Computed values

HSEsol gives the (100) surface of TiAl6 (C2/m) (14.2 Å film) a calculated band gap of 0.0 eV.

PET-OMAD-S (machine-learned potential) predicts that BaHfWN$_{4}$ (#11) has an energy of formation of -1.1 eV/atom.

DFT-r2SCAN gives the Vac$_\text{V}$ (q = 0) defect in UV$_{2}$ (#227) (24-atom cell) a mean outward shift of the defect site's first shell of neighbours of -0.620 Å and a largest shift of a host atom of 0.738 Å.

DFT (LDA) predicts that ordered PbSnSeS$_{0.5}$Te$_{0.5}$ (#38) (remark: doubtful: it includes the strain energy of another functional's geometry) has an energy of mixing from Pb2Sn2S3Te and Pb2Sn2Se3Te in the Amm2 structure of 4.777 meV/atom.

DFT-r2SCAN gives the (1 0 0) surface of AuAg$_{4}$In (#12) (13.0 Å film) a work function of 4.2 eV.

GFN1-xTB (tight binding) gives PbBi2Te2Se2 (P2/m) a bulk modulus of 56 GPa.

DFT-HSE06 gives SnSi3 (P1) a calculated widest gap near the Fermi level of 0.836 eV and a calculated gap between filled and empty levels of 0.836 eV.

rev-vdW-DF2 predicts that MnNiSe$_{3}$S (#8) has a density of states within about 0.4 eV of the Fermi level of 0.528 states/eV per atom, a spin polarisation near the Fermi level of -15.83 %, a largest spin moment on one atom of 2.627 μB and an energy of mixing from MnNiS4 and MnNiSe4 in the C2/m structure of -7.743 meV/atom.

DFT-HSE06 gives the V$_\text{Br}$ (q = 0) defect (site 2 of 3) in Rb$_{2}$AgBr$_{3}$ (#62) (48-atom cell) a calculated widest gap near the Fermi level of 3.770 eV and a calculated gap between filled and empty levels of 0.000 eV.

DFT-r2SCAN predicts that the V$_\text{N}$ (q = 0) defect (6-fold site) in Hf$_{3}$Zr$_{3}$TiN$_{8}$ (#166) (60-atom cell) has a mean outward shift of the defect site's first shell of neighbours of 0.041 Å and a largest shift of a host atom of 0.048 Å.

PET-MAD-S 1.6 (machine-learned potential) gives the (100) surface of CrP2 (C2/m) (7.1 Å film) a surface energy of 1.6 J/m2.

DFT-HSE06 predicts that the As$_\text{Te}$ defect (site 3 of 3) in HfSnS$_{2}$Te$_{2}$ (#8) (1 in 12) (remark: doubtful: the average over energy may be far from the value at the Fermi level itself, and can even change the other way) has a density of states within about 0.4 eV of the Fermi level of 0.208 states/eV per atom.

HSEsol gives the (1 0 0) surface of ZrNb$_{2}$C$_{2}$ (#71) (4.8 Å film) a work function of 3.5 eV.

DFT-r2SCAN gives the (1 0 0) surface of ordered Cd$_{0.8}$Zn$_{0.2}$S$_{0.8}$Te$_{0.2}$ (#119) (6.2 Å film) an electron affinity of 3.9 eV.

DFT-PBEsol predicts that Ti$_{5}$In$_{2}$Bi (#139) has a lowest optical phonon at the zone centre (negative if imaginary) of 90.67 cm⁻¹.

DFT-HSE06 gives the (110) surface of AuSn4Sb (C2/c) (11.4 Å film) a work function of 4.0 eV.

HISS predicts that HfSe$_{4}$ (#124) has a calculated band gap of 0.0 eV.

r²SCAN+D3(BJ)-ATM gives the (10-11) surface of Y4Ir2Pd (R-3m) (8.2 Å film) a surface energy of 1.6 J/m2.

DFT-r2SCAN predicts that the Bi$_\text{Si}$ defect in LuPd$_{2}$Si (#62) (1 in 8) has a density of states within about 0.4 eV of the Fermi level of 0.362 states/eV per atom.

DFT-PBEsol predicts that a neutral Sc vacancy in Sc2IrNi3 (R-3m) (24-atom cell, from the pure elements) has a defect formation energy of 2.7 eV.

DFT-HSE06 gives the (1 0 1) surface of AuAlS$_{2}$ (#84) (8.3 Å film) a calculated smallest direct gap of 3.672 eV.

N12 gives the V$_\text{Au}$ (q = 0) defect (site 3 of 3) in Sr$_{2}$MgAu$_{4}$Ge$_{3}$ (#115) (30-atom cell, from the pure elements) (remark: doubtful: it includes the strain energy of another functional's geometry) a defect formation energy of 1.3 eV.

MACE-MPA-0 (machine-learned potential) predicts that the (0 1 0) surface of Ca$_{2}$Zn$_{3}$In (#8) (4.5 Å film) has a surface energy of 0.7 J/m2.

DFT-HSE06 predicts that the (1 0 0) surface of Cu$_{8}$Ge (#139) (7.6 Å film) (remark: doubtful: it includes the strain energy of another functional's geometry) has a surface energy of 1.4 J/m2.